Relaxed structures from a DFT study of C on Si's site near the interface of nitrided SiO2 on the polar faces of 4H-SiC

They can include metastable forms and reference structures, such as a clean host or a free molecule. Learned potentials proposed many of the starting structures, and made any amorphous part.

A periodic cell (C84H3N13O62Si121, charge -1, net moment 1 μB), relaxed in r2SCAN:
283
Lattice="11.0972 0 0 -0.4268 11.089 0 -0.4669 -0.38 26.8402" pbc="T T T"
C 7.95 0.677 0.546
C 2.022 2.11 0.729
N 7.999 8.649 0.731
C 10.089 2.956 0.794
C 6.195 6.472 0.777
C 3.121 7.366 0.759
N 4.99 1.408 0.946
C 1.167 5.09 0.856
N 5.311 9.596 0.888
N 10.612 11.073 0.91
N 7.058 3.612 0.98
N 4.138 4.302 0.987
N 9.135 5.836 0.979
N 2.462 10.328 1.002
C 10.27 9.81 1.131
Si -0.261 6.473 1.182
Si 7.064 9.926 1.214
Si 9.66 1.184 1.299
Si 4.949 7.884 1.295
Si 1.66 0.414 1.421
Si 6.67 1.911 1.352
Si 3.744 2.623 1.378
Si 0.729 3.385 1.423
Si 8.741 4.181 1.42
Si 5.786 4.771 1.443
Si 2.87 5.545 1.439
Si 7.931 7.099 1.355
Si 4.143 10.792 1.402
Si 1.912 8.716 1.54
C -0.116 8.694 1.631
C 9.71 1.118 3.19
C 6.728 1.858 3.249
C -0.098 6.298 3.22
C 5.018 7.78 3.22
C 10.317 9.147 3.182
C 7.159 10.015 3.176
C 1.606 0.395 3.293
C 3.724 2.602 3.279
C 0.751 3.337 3.29
C 8.839 4.086 3.292
C 5.855 4.827 3.314
C 2.884 5.575 3.308
C 7.994 7.052 3.27
C 4.176 10.752 3.295
C 2.094 8.528 3.372
Si 8.897 10.438 3.743
Si 6.735 8.289 3.847
Si 6.325 0.139 3.882
Si 3.324 0.886 3.925
Si 0.316 1.618 3.886
Si 8.427 2.351 3.877
Si 5.444 3.094 3.906
Si 2.459 3.841 3.914
Si 10.565 4.597 3.868
Si 7.569 5.334 3.908
Si 4.591 6.071 3.907
Si 1.587 6.794 3.903
Si 9.723 7.485 3.86
Si 3.785 9.018 3.926
Si 0.809 9.748 3.954
C 8.885 10.458 5.701
C 6.312 0.139 5.792
C 3.318 0.879 5.816
C 0.322 1.612 5.781
C 8.439 2.345 5.777
C 5.454 3.092 5.8
C 2.465 3.837 5.804
C 10.569 4.579 5.778
C 7.575 5.321 5.801
C 4.597 6.067 5.804
C 1.603 6.794 5.809
C 9.714 7.533 5.776
C 6.721 8.277 5.773
C 3.758 9.012 5.824
C 0.764 9.749 5.826
Si 1.607 0.384 6.418
Si 9.715 1.096 6.368
Si 6.735 1.859 6.413
Si 3.749 2.608 6.418
Si 0.749 3.346 6.396
Si 8.859 4.085 6.387
Si 5.873 4.826 6.418
Si 2.892 5.568 6.414
Si -0.11 6.305 6.4
Si 8.005 7.048 6.403
Si 5.03 7.783 6.43
Si 2.044 8.512 6.436
Si 10.145 9.248 6.4
Si 7.168 9.99 6.381
Si 4.179 10.736 6.431
C 1.607 0.372 8.298
C 9.71 1.097 8.263
C 6.73 1.864 8.31
C 3.754 2.609 8.302
C 0.754 3.34 8.289
C 8.85 4.087 8.273
C 5.869 4.822 8.315
C 2.898 5.565 8.302
C -0.114 6.309 8.289
C 8.005 7.043 8.31
C 5.02 7.775 8.326
C 2.031 8.511 8.337
C 10.14 9.257 8.306
C 7.157 9.993 8.294
C 4.166 10.733 8.329
Si -0.097 -0.108 8.931
Si 8.009 0.626 8.927
Si 5.021 1.372 8.944
Si 2.054 2.086 8.893
Si 10.113 2.835 8.857
Si 7.154 3.594 8.931
Si 1.182 5.097 8.889
Si 9.289 5.803 8.926
Si 6.298 6.546 8.946
Si 8.435 8.769 8.935
Si 5.449 9.496 8.946
Si 4.165 4.332 8.95
Si 3.312 7.279 8.963
Si 0.313 8.021 8.95
Si 2.454 10.238 8.96
C 10.104 2.834 10.715
C -0.092 -0.097 10.844
C 8.007 0.633 10.833
C 5.011 1.369 10.844
C 2.062 2.072 10.758
C 7.157 3.598 10.834
C 1.182 5.107 10.757
C 9.29 5.8 10.837
C 6.295 6.544 10.848
C 8.433 8.778 10.837
C 4.165 4.331 10.865
C 3.299 7.272 10.875
C 0.297 8.018 10.867
C 5.435 9.486 10.853
C 2.442 10.231 10.877
Si 0.748 3.336 11.156
Si 9.726 1.144 11.438
Si 6.719 1.873 11.444
Si 8.883 4.064 11.437
Si 8.009 7.047 11.44
Si 1.606 0.396 11.504
Si 3.722 2.603 11.468
Si 5.884 4.822 11.482
Si 2.861 5.542 11.495
Si -0.104 6.277 11.49
Si 5.006 7.752 11.498
Si 2.002 8.496 11.495
Si 10.135 9.281 11.479
Si 7.139 9.999 11.458
Si 4.159 10.727 11.468
C 0.747 3.329 12.884
C 9.74 1.172 13.342
C 6.7 1.884 13.318
C 8.013 7.058 13.309
C 3.702 2.611 13.381
C 8.916 4.051 13.363
C 5.918 4.831 13.402
C 2.837 5.504 13.438
C 4.984 7.724 13.426
C 1.981 8.486 13.386
C 10.126 9.313 13.394
C 7.126 10.01 13.35
C 4.151 10.712 13.363
C 1.605 0.417 13.502
C -0.114 6.253 13.452
Si 0.372 1.84 13.907
Si 8.421 2.36 13.933
Si 2.226 3.737 13.898
Si -0.361 4.384 13.909
Si 7.676 5.331 13.93
Si 3.697 8.983 13.942
Si 6.269 0.16 13.954
Si 3.346 0.887 14.014
Si 5.436 3.126 13.996
Si 9.69 7.584 13.963
Si 6.715 8.264 13.979
Si 8.818 10.556 13.954
Si 4.564 5.963 14.06
Si 1.579 6.732 14.095
Si 0.73 9.746 14.079
C 0.748 3.302 15.206
O 7.963 5.452 15.548
H 6.729 8.257 15.461
O 3.646 0.965 15.643
O 8.4 2.195 15.576
O 3.498 8.941 15.569
O 8.565 10.744 15.592
N 6.311 0.41 15.701
O 4.553 5.678 15.703
N 9.514 7.779 15.677
N 5.383 3.1 15.76
N 0.744 9.434 15.831
N 1.637 6.798 15.881
Si 7.932 0.759 16.204
Si 5.064 1.462 16.304
H 0.733 3.277 16.295
Si 2.14 8.441 16.306
Si 8.992 6.326 16.441
Si 5.009 4.49 16.734
O 10.361 5.451 16.721
Si -0.618 8.783 16.706
Si 0.613 6.264 17.201
O 6.125 5.163 17.71
O 0.029 7.695 17.739
O 7.916 0.877 17.783
O 3.908 3.927 17.831
O 8.217 6.782 17.755
O 2.589 8.43 17.836
O 9.751 9.695 17.829
O 4.903 1.517 17.921
Si 6.866 6.348 18.517
O 1.146 5.666 18.635
O 5.936 7.67 18.666
O 0.274 0.651 18.829
Si 3.988 2.589 18.761
O 2.506 1.987 18.978
Si 9.998 10.473 19.221
Si 7.608 0.387 19.285
O 6.019 10.336 19.314
Si 2.459 8.856 19.375
O 2.069 10.426 19.39
Si 1.709 0.74 19.584
Si 5.529 8.828 19.728
O 8.992 -0.239 19.795
O 7.415 5.797 19.923
O 3.941 8.773 20.001
O 7.39 1.734 20.145
O 10.11 6.219 20.124
Si 0.654 6.387 20.051
O 1.416 7.844 20.104
O 4.613 2.817 20.222
O -0.394 9.803 20.555
Si 8.773 5.517 20.762
O 8.902 3.888 20.878
O 6.238 8.419 21.111
O 1.385 0.859 21.181
Si 7.891 2.705 21.359
O 1.143 5.682 21.425
Si 5.099 2.622 21.752
Si 0.17 10.667 21.835
O 6.52 3.39 21.912
O 7.538 10.422 22.139
O 5.416 1.079 22.15
O 8.506 6.138 22.215
O 8.61 1.82 22.511
Si 6.564 9.187 22.483
O 3.942 3.122 22.744
O 10.472 0.03 22.76
O 1.208 9.895 22.808
Si 8.916 0.303 23.006
Si 1.229 5.785 23.038
O 5.231 9.777 23.17
O 7.289 8.16 23.448
Si 5.23 0.206 23.505
O 1.765 4.353 23.53
Si 7.664 6.601 23.5
O 2.289 6.914 23.495
O 6.314 5.717 23.663
O 3.663 0.228 23.808
O -0.154 6.127 23.781
Si 3.123 3.657 24.027
Si 1.999 10.357 24.157
O 8.568 -0.061 24.558
O 4.523 7.313 24.743
O 6.085 0.774 24.772
O 4.114 4.69 24.767
Si 5.231 5.856 24.85
O 8.573 6.497 24.796
Si 2.93 7.53 24.841
O 2.553 9.077 24.931
O 2.595 2.517 25.043
Si 10.021 5.908 25.108
O 1.493 0.113 25.156
O -0.108 2.059 25.235
O 8.202 2.267 25.347
O 9.842 4.314 25.284
Si 7.542 0.775 25.525
Si 1.394 1.639 25.701
Si 9.663 2.819 25.807
O 6.04 5.808 26.229
O 2.415 6.771 26.179
O -0.501 6.647 26.412
H 0.821 4.659 26.608

A periodic cell (C84H3N13O62Si121, charge -1, net moment 1 μB), relaxed in r2SCAN:
283
Lattice="11.0972 0 0 -0.4268 11.089 0 -0.4669 -0.38 26.8402" pbc="T T T"
C 7.972 0.673 0.557
C 2.088 2.128 0.728
C 3.092 7.361 0.734
N -0.009 0.297 0.787
C 10.068 2.994 0.806
C 1.194 4.994 0.848
C 6.223 6.514 0.785
N 8.28 8.668 0.846
C 9.666 8.719 0.837
N 4.993 1.389 0.94
N 5.372 9.572 0.883
N 7.043 3.597 0.98
N 4.165 4.322 0.983
N 9.112 5.772 0.984
N 2.419 10.319 0.986
Si -0.249 6.216 1.172
Si 9.782 1.168 1.288
Si 4.924 7.884 1.309
Si 7.09 10.009 1.254
Si 1.539 0.437 1.362
Si 6.667 1.888 1.351
Si 3.757 2.625 1.367
Si 0.741 3.303 1.418
Si 8.721 4.116 1.431
Si 5.797 4.775 1.449
Si 2.875 5.529 1.427
Si 7.951 7.002 1.426
Si 4.111 10.779 1.38
Si 1.812 8.733 1.487
C 10.655 8.849 1.729
C 9.688 1.133 3.218
C -0.114 6.301 3.168
C 4.991 7.779 3.221
C 10.253 9.193 3.206
C 7.155 10.01 3.175
C 1.598 0.398 3.288
C 6.717 1.853 3.251
C 3.725 2.606 3.272
C 0.742 3.325 3.29
C 8.818 4.079 3.304
C 5.851 4.832 3.317
C 2.871 5.574 3.297
C 7.985 7.051 3.289
C 2.028 8.534 3.324
C 4.157 10.742 3.273
Si 8.894 10.468 3.769
Si 6.299 0.138 3.876
Si 3.298 0.885 3.904
Si 0.301 1.602 3.886
Si 8.418 2.339 3.889
Si 5.434 3.089 3.905
Si 2.448 3.832 3.905
Si 10.553 4.576 3.856
Si 7.558 5.32 3.928
Si 4.574 6.066 3.907
Si 1.574 6.798 3.877
Si 9.725 7.512 3.874
Si 6.709 8.291 3.858
Si 3.733 9.02 3.9
Si 0.774 9.777 3.95
C 8.864 10.463 5.718
C 6.295 0.135 5.786
C 3.307 0.879 5.807
C 0.309 1.612 5.789
C 8.422 2.347 5.79
C 5.443 3.093 5.799
C 2.454 3.836 5.798
C 10.557 4.582 5.769
C 7.561 5.322 5.81
C 4.582 6.065 5.801
C 1.583 6.793 5.788
C 9.703 7.527 5.779
C 6.706 8.278 5.772
C 3.731 9.009 5.804
C 0.746 9.751 5.825
Si 1.595 0.386 6.415
Si 9.702 1.1 6.377
Si 6.72 1.859 6.414
Si 3.736 2.605 6.413
Si 0.738 3.342 6.392
Si 8.846 4.083 6.39
Si 5.857 4.824 6.42
Si 2.874 5.566 6.406
Si -0.121 6.301 6.4
Si 7.993 7.047 6.408
Si 5.007 7.784 6.423
Si 2.021 8.512 6.427
Si 10.13 9.251 6.403
Si 7.153 9.995 6.387
Si 4.159 10.735 6.42
C 1.595 0.372 8.297
C 9.698 1.098 8.27
C 6.715 1.862 8.312
C 3.741 2.609 8.299
C 0.742 3.342 8.287
C 8.84 4.089 8.274
C 5.856 4.823 8.316
C 2.884 5.565 8.296
C -0.125 6.308 8.287
C 7.992 7.045 8.312
C 5.005 7.777 8.319
C 2.017 8.509 8.331
C 10.127 9.256 8.307
C 7.142 9.993 8.297
C 4.152 10.73 8.322
Si -0.109 -0.107 8.932
Si 7.996 0.627 8.93
Si 5.006 1.37 8.942
Si 2.041 2.086 8.891
Si 10.102 2.836 8.859
Si 7.142 3.593 8.93
Si 4.151 4.331 8.948
Si 1.17 5.097 8.889
Si 9.278 5.804 8.928
Si 6.284 6.547 8.944
Si 0.3 8.02 8.95
Si 8.422 8.771 8.937
Si 5.434 9.496 8.944
Si 3.298 7.279 8.959
Si 2.44 10.237 8.957
C 10.094 2.835 10.717
C -0.103 -0.098 10.844
C 7.995 0.633 10.835
C 4.999 1.369 10.842
C 2.051 2.073 10.757
C 7.146 3.598 10.833
C 1.172 5.108 10.758
C 9.279 5.801 10.838
C 6.284 6.545 10.846
C 8.421 8.779 10.838
C 4.154 4.331 10.864
C 3.288 7.271 10.872
C 0.287 8.018 10.866
C 5.423 9.486 10.852
C 2.431 10.23 10.874
Si 0.738 3.336 11.157
Si 9.716 1.144 11.438
Si 6.708 1.873 11.444
Si 8.873 4.064 11.438
Si 7.998 7.048 11.441
Si 1.596 0.396 11.503
Si 3.711 2.603 11.467
Si 5.873 4.823 11.482
Si 2.851 5.542 11.496
Si -0.114 6.277 11.492
Si 4.994 7.753 11.498
Si 1.991 8.496 11.494
Si 10.124 9.281 11.479
Si 7.128 10 11.459
Si 4.148 10.727 11.467
C 0.739 3.33 12.884
C 9.731 1.172 13.342
C 6.69 1.884 13.317
C 8.004 7.058 13.31
C 3.694 2.611 13.381
C 8.907 4.051 13.363
C 5.91 4.832 13.402
C 2.83 5.504 13.441
C 4.974 7.724 13.426
C 1.972 8.486 13.385
C 10.117 9.313 13.395
C 7.116 10.01 13.35
C 4.142 10.712 13.362
C 1.597 0.418 13.502
C -0.122 6.254 13.454
Si 0.363 1.839 13.907
Si 8.412 2.36 13.932
Si 2.218 3.736 13.9
Si -0.369 4.384 13.909
Si 7.669 5.33 13.932
Si 3.689 8.984 13.941
Si 6.26 0.161 13.953
Si 3.338 0.888 14.015
Si 5.428 3.127 13.997
Si 9.682 7.583 13.965
Si 6.705 8.264 13.98
Si 8.809 10.556 13.953
Si 4.558 5.964 14.065
Si 1.572 6.733 14.098
Si 0.721 9.746 14.078
C 0.739 3.3 15.206
O 7.961 5.45 15.549
H 6.72 8.257 15.462
O 3.64 0.968 15.643
O 8.392 2.195 15.574
O 3.49 8.946 15.568
O 8.557 10.743 15.592
N 6.303 0.41 15.7
O 4.559 5.681 15.709
N 9.509 7.775 15.68
N 5.379 3.102 15.762
N 0.735 9.434 15.83
N 1.636 6.801 15.885
Si 7.924 0.758 16.203
Si 5.059 1.464 16.305
H 0.723 3.275 16.295
Si 2.134 8.447 16.308
Si 8.995 6.319 16.443
Si 5.015 4.493 16.742
O 10.367 5.447 16.72
Si -0.624 8.78 16.707
Si 0.615 6.265 17.205
O 6.132 5.16 17.723
O 0.027 7.695 17.741
O 7.909 0.878 17.782
O 3.916 3.931 17.84
O 8.233 6.763 17.767
O 2.581 8.449 17.838
O 9.743 9.692 17.829
O 4.904 1.517 17.923
Si 6.879 6.343 18.531
O 1.15 5.67 18.641
O 5.958 7.672 18.666
O 0.302 0.636 18.809
Si 3.998 2.593 18.769
O 2.516 1.994 18.992
Si 10.011 10.474 19.215
Si 7.62 0.395 19.29
O 6.038 10.335 19.327
Si 2.471 8.861 19.382
O 2.097 10.433 19.421
Si 1.721 0.742 19.591
Si 5.545 8.826 19.731
O 9.014 -0.212 19.791
O 7.425 5.811 19.948
O 3.958 8.763 19.994
O 7.403 1.746 20.145
O 10.119 6.23 20.128
Si 0.662 6.392 20.059
O 1.431 7.845 20.11
O 4.633 2.818 20.227
O -0.384 9.801 20.549
Si 8.79 5.524 20.778
O 8.922 3.895 20.886
O 6.245 8.409 21.117
O 1.372 0.869 21.181
Si 7.91 2.709 21.363
O 1.139 5.686 21.438
Si 5.125 2.627 21.756
Si 0.176 10.664 21.834
O 6.544 3.402 21.913
O 7.55 10.422 22.115
O 5.453 1.087 22.156
O 8.555 6.139 22.243
O 8.626 1.816 22.51
Si 6.578 9.192 22.477
O 10.477 0.014 22.763
O 3.975 3.131 22.752
O 1.226 9.894 22.795
Si 8.922 0.295 23.002
Si 1.268 5.794 23.047
O 5.25 9.782 23.173
O 7.307 8.174 23.45
Si 5.251 0.212 23.508
O 1.818 4.371 23.541
Si 7.72 6.627 23.524
O 2.329 6.935 23.468
O 6.386 5.722 23.705
O 3.681 0.235 23.785
O -0.091 6.136 23.838
Si 3.163 3.655 24.044
Si 2.012 10.374 24.144
O 8.553 -0.09 24.542
O 4.55 7.318 24.736
O 6.093 0.769 24.787
O 4.17 4.686 24.781
O 8.647 6.595 24.822
Si 2.955 7.547 24.823
Si 5.266 5.867 24.855
O 2.579 9.093 24.92
O 1.503 0.141 25.117
O 2.629 2.52 25.051
Si 10.054 5.903 25.133
O -0.067 2.139 25.236
O 8.224 2.239 25.348
O 9.777 4.327 25.277
Si 7.56 0.755 25.532
Si 1.409 1.647 25.717
Si 9.67 2.819 25.824
O 6.079 5.868 26.242
O 2.432 6.769 26.151
O -0.459 6.556 26.496
H 0.842 4.553 26.6

A periodic cell (C84H3N13O62Si121), relaxed in r2SCAN:
283
Lattice="11.0972 0 0 -0.4268 11.089 0 -0.4669 -0.38 26.8402" pbc="T T T"
C 7.927 0.68 0.532
C 2.047 2.094 0.716
C 3.098 7.342 0.737
N 11.018 0.124 0.804
C 10.074 2.954 0.788
C 1.195 4.97 0.816
C 6.207 6.466 0.771
N 8.062 8.664 0.77
N 4.978 1.39 0.938
N 5.312 9.58 0.88
N 7.033 3.588 0.975
N 4.142 4.294 0.974
N 9.11 5.764 0.976
N 2.447 10.312 1
C 10.584 9.984 1.102
Si -0.258 6.15 1.16
Si 7.069 9.911 1.214
Si 9.59 1.231 1.289
Si 4.948 7.871 1.287
Si 1.703 0.443 1.44
Si 6.647 1.892 1.35
Si 3.753 2.617 1.374
Si 0.735 3.304 1.423
Si 8.695 4.131 1.425
Si 5.784 4.767 1.441
Si 2.875 5.516 1.424
Si 7.938 7.1 1.352
Si 4.145 10.778 1.395
Si 1.933 8.699 1.549
C -0.073 8.965 1.769
C -0.1 6.308 3.128
C 9.7 1.114 3.172
C 6.717 1.848 3.244
C 5.011 7.772 3.209
C 10.314 9.176 3.21
C 7.151 10.012 3.174
C 1.594 0.394 3.291
C 3.72 2.597 3.27
C 0.746 3.326 3.281
C 8.823 4.07 3.289
C 5.849 4.82 3.307
C 2.877 5.565 3.289
C 7.991 7.041 3.258
C 4.167 10.744 3.285
C 2.084 8.526 3.367
Si 10.551 4.581 3.847
Si 9.713 7.487 3.836
Si 6.731 8.284 3.843
Si 8.881 10.446 3.76
Si 6.316 0.131 3.885
Si 3.325 0.884 3.927
Si 0.303 1.614 3.892
Si 8.41 2.341 3.883
Si 5.439 3.088 3.907
Si 2.456 3.832 3.911
Si 7.559 5.327 3.909
Si 4.587 6.064 3.903
Si 1.591 6.788 3.883
Si 3.785 9.013 3.926
Si 0.813 9.756 3.986
C 9.717 7.528 5.749
C 8.879 10.456 5.701
C 6.304 0.133 5.788
C 3.312 0.875 5.811
C 0.314 1.607 5.778
C 8.434 2.337 5.774
C 5.449 3.087 5.795
C 2.461 3.832 5.794
C 10.566 4.583 5.752
C 7.569 5.317 5.793
C 4.59 6.061 5.794
C 1.593 6.788 5.785
C 6.717 8.271 5.763
C 3.753 9.006 5.816
C 0.766 9.748 5.837
Si 1.604 0.384 6.428
Si 9.708 1.091 6.377
Si 6.727 1.853 6.416
Si 3.745 2.605 6.42
Si 0.745 3.344 6.391
Si 8.852 4.082 6.382
Si 5.867 4.822 6.418
Si 2.886 5.563 6.41
Si -0.113 6.303 6.395
Si 8.002 7.043 6.397
Si 5.026 7.776 6.429
Si 2.042 8.505 6.439
Si 10.141 9.244 6.401
Si 7.16 9.985 6.385
Si 4.173 10.73 6.433
C 1.602 0.37 8.297
C 9.706 1.093 8.261
C 6.725 1.859 8.306
C 3.749 2.606 8.297
C 0.748 3.338 8.278
C 8.848 4.084 8.262
C 5.865 4.819 8.309
C 2.892 5.562 8.293
C -0.118 6.305 8.277
C 8.004 7.04 8.3
C 5.016 7.771 8.319
C 2.028 8.504 8.332
C 10.135 9.251 8.299
C 7.152 9.989 8.29
C 4.161 10.729 8.325
Si -0.102 -0.112 8.933
Si 8.004 0.622 8.929
Si 5.015 1.368 8.946
Si 2.049 2.085 8.893
Si 10.109 2.832 8.856
Si 7.15 3.591 8.929
Si 4.161 4.329 8.95
Si 1.178 5.094 8.887
Si 9.286 5.8 8.924
Si 6.296 6.542 8.944
Si 8.431 8.765 8.936
Si 5.444 9.492 8.947
Si 3.309 7.274 8.964
Si 0.309 8.016 8.95
Si 2.449 10.233 8.963
C 10.101 2.831 10.71
C -0.096 -0.102 10.84
C 8.003 0.629 10.83
C 5.007 1.366 10.84
C 2.058 2.07 10.754
C 7.154 3.595 10.828
C 1.179 5.105 10.752
C 9.287 5.797 10.831
C 6.293 6.542 10.842
C 8.429 8.775 10.833
C 5.431 9.482 10.849
C 4.161 4.328 10.86
C 3.296 7.268 10.871
C 0.294 8.014 10.862
C 2.438 10.226 10.873
Si 0.744 3.334 11.157
Si 9.723 1.14 11.438
Si 6.715 1.871 11.444
Si 8.88 4.061 11.437
Si 8.006 7.044 11.441
Si 1.602 0.393 11.506
Si 3.718 2.6 11.468
Si 5.881 4.82 11.481
Si 2.858 5.539 11.497
Si -0.107 6.273 11.492
Si 5.003 7.749 11.498
Si 1.998 8.492 11.496
Si 10.131 9.277 11.481
Si 7.136 9.996 11.459
Si 4.156 10.724 11.469
C 0.744 3.327 12.882
C 9.737 1.169 13.338
C 6.697 1.882 13.315
C 8.011 7.055 13.307
C 7.123 10.007 13.348
C 3.7 2.609 13.378
C 8.913 4.048 13.359
C 5.916 4.829 13.398
C 2.835 5.501 13.438
C 4.981 7.721 13.423
C 1.978 8.482 13.384
C 10.123 9.309 13.393
C 4.148 10.709 13.361
C 1.602 0.414 13.499
C -0.117 6.25 13.452
Si 0.369 1.837 13.906
Si 8.418 2.357 13.93
Si 2.223 3.733 13.899
Si -0.364 4.381 13.909
Si 7.674 5.328 13.931
Si 3.694 8.98 13.942
Si 6.266 0.158 13.954
Si 3.344 0.885 14.014
Si 5.434 3.125 13.996
Si 9.687 7.58 13.967
Si 6.712 8.261 13.979
Si 8.815 10.553 13.953
Si 4.564 5.962 14.061
Si 1.576 6.728 14.101
Si 0.727 9.742 14.08
C 0.744 3.298 15.204
O 7.963 5.447 15.548
H 6.725 8.254 15.46
O 3.645 0.966 15.64
O 8.399 2.194 15.572
O 3.494 8.938 15.567
O 8.562 10.743 15.59
N 6.309 0.41 15.699
O 4.563 5.682 15.703
N 9.51 7.773 15.681
N 5.384 3.102 15.759
N 0.741 9.429 15.83
N 1.635 6.794 15.886
Si 7.93 0.759 16.203
Si 5.063 1.464 16.303
H 0.729 3.272 16.293
Si 2.138 8.439 16.309
Si 8.992 6.318 16.447
Si 5.013 4.494 16.738
O 10.364 5.447 16.726
Si -0.622 8.78 16.708
Si 0.613 6.262 17.211
O 6.121 5.163 17.728
O 0.029 7.696 17.743
O 7.914 0.881 17.782
O 3.902 3.93 17.824
O 8.222 6.764 17.767
O 2.588 8.43 17.839
O 9.745 9.695 17.828
O 4.9 1.52 17.92
Si 6.865 6.352 18.53
O 1.139 5.671 18.655
O 5.943 7.681 18.665
O 0.275 0.649 18.828
Si 3.985 2.594 18.755
O 2.505 1.991 18.982
Si 9.995 10.474 19.217
Si 7.608 0.395 19.285
O 6.019 10.345 19.32
Si 2.463 8.859 19.377
O 2.072 10.428 19.395
Si 1.71 0.741 19.583
Si 5.53 8.836 19.727
O 8.992 -0.23 19.797
O 7.404 5.833 19.958
O 3.944 8.776 20.004
O 7.391 1.743 20.147
O 10.097 6.243 20.12
Si 0.641 6.405 20.062
O 1.422 7.85 20.116
O 4.615 2.831 20.215
O -0.4 9.8 20.554
Si 8.773 5.537 20.773
O 8.895 3.906 20.877
O 6.238 8.428 21.116
O 1.385 0.857 21.183
Si 7.891 2.718 21.355
O 1.086 5.716 21.467
Si 5.097 2.628 21.74
Si 0.168 10.664 21.829
O 6.518 3.391 21.92
O 5.404 1.081 22.138
O 7.531 10.445 22.14
O 8.559 6.135 22.252
O 8.621 1.839 22.511
Si 6.57 9.199 22.48
O 3.938 3.129 22.736
O 10.476 0.031 22.765
O 1.204 9.887 22.807
Si 8.921 0.32 22.996
Si 1.248 5.82 23.068
O 5.239 9.782 23.184
O 7.316 8.183 23.445
Si 5.227 0.213 23.492
Si 7.706 6.63 23.517
O 2.355 6.924 23.475
O 1.77 4.378 23.552
O 6.358 5.742 23.684
O 3.662 0.229 23.811
O -0.071 6.21 23.917
Si 3.134 3.671 24.019
Si 1.999 10.355 24.146
O 8.573 -0.032 24.557
O 6.077 0.8 24.759
O 4.137 4.698 24.759
O 8.614 6.567 24.832
O 4.547 7.321 24.802
Si 2.952 7.54 24.839
Si 5.257 5.86 24.852
O 2.552 9.082 24.94
O 2.605 2.531 25.043
O 1.488 0.117 25.145
O -0.1 2.09 25.243
Si 10.04 5.954 25.178
O 8.196 2.297 25.344
O 9.855 4.354 25.324
Si 7.532 0.8 25.503
Si 1.404 1.643 25.68
Si 9.659 2.839 25.798
O 6.067 5.789 26.234
O 2.388 6.77 26.162
H 0.845 4.533 26.569
O -0.532 6.636 26.572
